crystal  system  functional  remark  shortest axis of the pseudocubic unit cell [Å]  b_pc (a_pc ≤ b_pc ≤ c_pc) [Å]  longest pseudocubic lattice constant [Å]
gadolinium-doped tetragonal ZrO2 (space group P42/nmc) with Gd on 12.5% of its cation sites and compensating vacancies on 3.12% of its O sites  in-plane cell vectors of the polar phase's (111) plane scaled by +2% biaxial strain, own orientation of lowest energy, one special quasi-random Zr28Gd4O62 cell  r2SCAN+rVV10  not checked against measurements; the tetragonal cell is distorted, and is tetragonal only on average  5.178  5.192  5.224